rev-vdW-DF2 predicts that HfTe2 (space group P-3m1) (remark: without LO-TO splitting) has a highest zone-center phonon of 177 cm-1.